First-principles data

Zr–O bond cleavage in Zr(OH)2F-OZr(OH)3 (a cluster model of ZrO2) by F⁻ in aqueous solution, +3 explicit H₂O, c(etchant) = 1 mol/L, metal first coordinates the entering group, alternative to the most favorable path found
functional: ωB97M-V/C-PCM//B3LYP-D4
remark: this method missed its lab check; the metal has fewer neighbors than in many solids, so may react far more easily than its film; the metal may hold too few waters; ωB97M-V's barriers on metals are below measured ones; forms with a further bridge, which can be much lower, were left out
largest free energy barrier at 25 °C measured from the reactants or any preceding minimum: 68.3 kJ mol⁻¹